First-principles data

Ir(111), with a quarter layer of O in fcc hollows (2×2), F atom (bonded to Ir of the surface; F-surface Ir 2.00 Å; one of 2 alike) of reacted NF3 (split into NO (with O from the slab, with no bond to the surface) and 3 × F (on Ir)), coverage 0.98 per nm² by RPBE ΔSCF on r2SCAN+rVV10 geometries (remark: its lab check passed, but had no case like this; other products may be lower) -> F 1s core-electron binding energy (CEBE) from E_F on a scale anchored to one measured line 682.38 eV
non-crystalline TiO2 with 4.1 surface OH groups per square nanometer, reaction MoOF4 → MoOF3* + F*, in-plane cell area 1.46 nm² by ωB97M-V//r2SCAN+rVV10 (remark: not checked against measurements; one patch of a glass that a learned potential made) -> adsorbed-product state energy with respect to the isolated reactants -1.36 eV
diamond cubic Si, Ga-Zn pair (GaSi–ZnSi), charge 0, spin 1/2, about Cs symmetry, nucleus: Ga with 3 Si at 2.36 to 2.38 Å, part of the defect, 4.12 Å from the atom with the most spin by PBEsol on HSE06 geometries (remark: probably depends on the cell's size) -> site spin magnetisation (Voronoi-cell integration) 0.015 electrons
Ta2N [P-31m], Cu on Ta's site, rich limits set by the pure elements or spontaneous vacancies, ignoring other compounds by DFT-r2SCAN (remark: not checked against measurements) -> Cu impurity formation energy in the Ta-rich limit, referenced to bulk Cu 2.52 eV, Cu impurity formation energy in the N-rich limit, referenced to bulk Cu 0.97 eV
CuAl2 [I4/mcm], Ti-Ti pair (Ti on Al's site), θ phase, 96-atom host supercell by DFT-r2SCAN -> Ti–Ti separation in the most stable configuration found 2.92 Å
the gas-phase ligand exchange AlF3 + SiH2I2 → AlF2I + SiH2FI by r2SCAN-D4//ωB97X-D3(BJ) (remark: not checked against measurements) -> ΔH_r(T = 298 K) -19.4 kJ/mol
IrAl [Pm-3m], migration of the H interstitial, excl. tunneling effects by r2SCAN+rVV10 + harmonic transition-state theory on rescaled r2SCAN geometries and vibrations (remark: not checked against measurements; the real crystal is probably full of vacancies, unlike this ideal one; most of the impurity would be trapped at vacancies, so a measured diffusivity would be lower) -> log₁₀[D(100 °C)/(m² s⁻¹)] -14.9, log₁₀[D(400 °C)/(m² s⁻¹)] -11.0, log₁₀[D(800 °C)/(m² s⁻¹)] -9.2, diffusion E_a (local Arrhenius slope, 400 °C) 0.65 eV, log₁₀ of the diffusivity prefactor in m²/s at 400 °C -6.2
dissociation of aqueous [MoO2(C4H5O6)(OH)(H2O)] into H⁺ and [MoO2(C4H4O6)(OH)(H2O)]⁻, ligand, in any protonation state: L-tartrate by ωB97M-V/C-PCM//B3LYP-D4 with no outer waters and a literature proton hydration energy (remark: the same calculation in ωB97M-V/SMD missed its lab check) -> acid dissociation constant (pKa) at 25 °C -4.9
clean (100) surface of TiN, tricarbonyl(trimethylenemethane)ruthenium adsorbed on a full inhibitor layer of butylamine (bound by BuNH2 → C4H10N* + ½ H2; 5.6 per nm²), less one molecule per cell,, in-plane cell area 1.78 nm² by transition-state theory on optB88-vdW//r2SCAN+rVV10 (remark: not checked against measurements; its electronic state is in doubt; with estimated vibrations) -> Arrhenius activation energy for molecular desorption (250 °C) 0.81 eV, lg(k_des/s⁻¹), molecular desorption, T = 150 °C 7.9, lg(k_des/s⁻¹), molecular desorption, T = 250 °C 9.7, lg(k_des/s⁻¹), molecular desorption, T = 350 °C 11.0
non-crystalline In–Ga–Zn oxide with [In]:[Ga]:[Zn] = 3:1:2, Zn atom (bonded to 4 O; 3.76 Å from the defect) at an O vacancy holding one H (charge -1; as H on metal; the missing O was bonded to 1 In, 1 Ga and 2 Zn; nearest metals Zn at 1.9 Å, Ga at 1.9 Å, Zn at 2.4 Å, In at 3.2 Å and Ga at 3.4 Å) by DFT-r2SCAN (remark: such values missed their lab check; a learned potential made the glass; it may ionize in a larger cell; metals trap two of the electrons, and in HSE06 such forms are almost never as stable as charge +1) -> zinc-67 quadrupolar coupling C_Q 26.8 MHz, electric-field-gradient (EFG) asymmetry η 0.32
gas-phase reaction Si(OMe)3(OSiMe3) → Si(OMe)3 + OSiMe3 by a collision-limit estimate on CCSD(T)//PBE0-D3(BJ) (remark: not checked against measurements) -> upper limit of log10 k∞ (k∞ in s⁻¹) at 200 °C -47.1, upper limit of log10 k∞ (k∞ in s⁻¹) at 300 °C -35.4, upper limit of log10 k∞ (k∞ in s⁻¹) at 400 °C -27.1
adsorbed copper atom on the Al/Cu-terminated (001) facet of CuAl in the C2/m structure, ideally truncated crystal, lowest-energy surface termination, cell angle beta of 125 degrees by r2SCAN + transition-state theory with r2SCAN vibrations (remark: this method missed its lab check on pure metals' adatoms) -> log10 of the surface-defect hopping diffusivity in cm²/s at 300 °C, transverse to [0-10] -12.2, log10(δD_s / cm³ s⁻¹) at 100 °C across [0-10], stoichiometric crystal -37.9, log10(δD_s / cm³ s⁻¹) at 300 °C across [0-10], stoichiometric crystal -27.8, log10(δD_s / cm³ s⁻¹) at 400 °C across [0-10], stoichiometric crystal -25.0
Hf0.5Zr0.5O2 in the monoclinic P21/c phase, Nb substituting on 12.5% of cation sites and N on 6.25% of anion sites, fully relaxed, single Hf14Zr14Nb4O60N4 SQS by DFT-HSE06 (remark: not checked against measurements) -> ⟨ε_∞⟩ 4.77
wurtzite AlN with C on 2.08% of the anion sites and O on 2.08% of the anion sites, stress-free, Al48CN46O cell by DFT (LDA) -> piezoelectrically stiffened longitudinal sound velocity along the c axis 10.55 km/s
NH3 on NiAl(110) with mixed Al/Ni termination, slab cell with a surface area of 0.94 nm² by harmonic free energies on optB88-vdW//rev-vdW-DF2 (remark: not checked against measurements; rough, and ignores reactions) -> equilibrium coverage at 200 °C and 10 Pa NH3 0.0 per nm², equilibrium coverage at 300 °C and 10 Pa NH3 0.0 per nm², equilibrium coverage at 400 °C and 10 Pa NH3 0.0 per nm²
β-Si3N4 [P63/m], interstitial Rh, net spin 0 μB at charge -1 and 1 μB at charge -2 by HISS (remark: one charge is never the lowest (negative U); such values missed their lab check) -> vertical absorption energy for exciting an electron from the defect at charge -2 to the conduction band 1.30 eV, E_em^vert (h⁺ capture, initial q = -2) 5.32 eV
amorphous HfO2 with 6.7 OH per nm², N atom (bonded to 2 N, and to Hf of the surface) of intact adsorbed benzotriazole, coverage 0.84 per nm² by r2SCAN on r2SCAN+rVV10 geometries (remark: one small patch, and a learned potential made the glass; less sure, as electrons probably drifted into a level that the hole pulls down) -> Bader charge on N in the core-hole state, including the charge of the hole -0.41 e, Bader electrons gained by the adsorbate upon core-hole creation (overestimates the charge transfer) 0.18
gas-phase dissociation Ti(C5Me5)(OMe)3⁺ → Ti(OMe)3 + C5Me5⁺ by ωB97M-V//ωB97X-D3(BJ) (remark: not checked against measurements) -> 0 K dissociation energy 2.63 eV
the gas-phase dissociative electron attachment e⁻ + SiEt2Cl → SiEtCl⁻ + C2H5 by ωB97M-V//ωB97X-D3(BJ) (remark: not checked against measurements) -> thermodynamic energy threshold E_thr at 0 K 1.32 eV
single Ag adatom on suspended graphene with a tetravacancy made by removing one C atom and its three neighbours, each of its 6 edge atoms terminated by one H by RPBE on r2SCAN+rVV10 geometries (remark: not checked against measurements) -> barrier to cross the sheet from its landing position 1.00 eV
hafnon (HfSiO4), hafnium–oxygen divacancy (VHf–VO), charge -3, spin 1/2, about Cs symmetry, nucleus: Hf with 7 O at 1.97 to 2.28 Å, 3.11 Å from the atom with the most spin by r2SCAN on HSE06 geometries -> site spin magnetisation (Voronoi-cell integration) 0.042 electrons
Cu self-diffusion along the Σ19 (331)[1-10] symmetric tilt grain boundary in fcc Cu by DFT-r2SCAN (remark: this method missed its lab check) -> vacancy formation energy of Cu 0.84 eV, formation energy E_f of the Cu self-interstitial defect 0.79 eV
Br⁺ fragment ion production via e⁻ + WCl4Br → WCl4 + Br⁺ + 2e⁻ in the gas phase by B2GP-PLYP-D3(BJ)//ωB97X-D3(BJ) (remark: not checked against measurements) -> thermodynamic energy threshold E_thr at 0 K 14.00 eV
bare CoSi2(111), ending in a Si-Co-Si trilayer, Cl atom (in Cl3Ta; bonded to Ta, and to Si of the surface) of reacted TaCl5 (split into Cl3Ta (on Co and Si), Cl (on Si) and Cl (on Co and Si)), coverage 0.91 per nm² by r2SCAN+rVV10 (remark: other products may be lower) -> d(Cl–Ta) 2.72 Å, adsorbate–substrate bond distance d(Cl–Si) 2.19 Å, height above the topmost non-hydrogen atom of the adsorbate-free surface 2.2 Å
the aqueous cleavage of the Si-O bond of Si(OSiH3)2(OH)-OSiH3 (a cluster model of SiO2) by NH2O⁻, 3 further explicit waters, etchant at 1 mol/L, associative path by r2SCAN-D4/SMD//B3LYP-D4 (remark: this method missed its lab check) -> free energy of adduct intermediate IM3 with respect to the isolated reactants at 25 °C -8.0 kJ/mol, Gibbs free energy of the fourth transition state (Si-O bond cleavage) relative to the separated reactants at 25 °C 28.5 kJ/mol, relative Gibbs energy of the post-reaction complex (25 °C, separated reactants as zero) -13.8 kJ/mol
wurtzite AlN alloyed with In at 41.7% of the cation sites, fully relaxed, single Al28In20N48 SQS by DFT-HSE06 -> static dielectric constant in the c-plane, strain-clamped 9.20, clamped static relative permittivity along the c axis 10.49
gas-phase dissociation Mg(vinyl)2 → Mg(vinyl) + C2H3 by r2SCAN-D4//ωB97X-D3(BJ) (remark: not checked against measurements) -> bond dissociation energy D_0 2.77 eV
Si0.5Ge0.5(100)-(2×1), with one H on each dimer atom, etch step (*Ge)2(*GeH)SiH + HCl(g) → (*Ge)2SiHCl + *GeH2 (HCl breaking the Si-Ge dimer bond), at a site where one Si atom starts bonded to H at 1.49, Ge at 2.38, Ge at 2.39, Ge at 2.44 Å, 1.22 nm² cell by HSE06-D3(BJ)//r2SCAN+rVV10 (remark: r2SCAN+rVV10 missed its lab check on barriers; one random arrangement of the alloy) -> intrinsic activation energy (relative to the adsorbed reactant) 1.43 eV, relative energy of the transition state, with the separated reactants as zero 1.26 eV, energy barrier for the back reaction 2.10 eV, effective barrier, defined as the largest rise from any state to a later state 1.43 eV
a-InGaZnO4 model prepared by cooling at 3 K/ps, O atom (bonded to 2 In and 2 Zn; 3.32 Å from the defect) at an O vacancy (charge 0; the missing O was bonded to 2 In, 1 Ga and 1 Zn; nearest metals Zn at 1.5 Å, In at 1.9 Å, Ga at 2.1 Å, In at 3.0 Å and Ga at 3.6 Å) by DFT-r2SCAN (remark: such values missed their lab check; a learned potential made the glass; includes a lasting rearrangement of the glass) -> electric quadrupole coupling constant C_Q of the O-17 nucleus 2.90 MHz, electric-field-gradient (EFG) asymmetry η 0.77
Zn_1 on W(110), unreacted adsorbed state by RPBE (remark: the same calculation in r2SCAN+rVV10 missed its lab check) -> energy required to remove the adatom from the surface to vacuum as a free atom 1.13 eV
Si dangling bond back-bonded to two Si and one O near the Al2O3/Si(001) interface, 0.6 Å into the Si from interface 1, the upper (001) face of Si against Al2O3, total charge 0, reaction: Si• + H2O → Si-OH + H by r2SCAN+rVV10 (remark: one path at one site in one model; the released atom ends up bonded, not free; an end point may not be fully relaxed; more than one step, with one saddle converged; not checked against measurements) -> transition-state energy, E_TS, with the bare neutral dangling bond and H2O in the gas phase as the energy zero -0.13 eV
low-cristobalite SiO2(101) with 4.9 single silanol groups per square nanometre, reaction O-H* + SiPh(OMe)3 → O-SiPh(OMe)2* + MeOH (first ligand exchange), in-plane supercell area 1.63 nm² by RPBE//r2SCAN+rVV10 (remark: r2SCAN+rVV10 missed its lab check on barriers; a higher saddle may lie on the way) -> activation barrier from the adsorbed state 1.55 eV, ΔE‡ measured from the infinitely separated reactants 1.60 eV, ΔE‡_rev (adsorbed products) 1.73 eV, effective energy barrier including the desorption step (largest climb from any state to any later state) 1.60 eV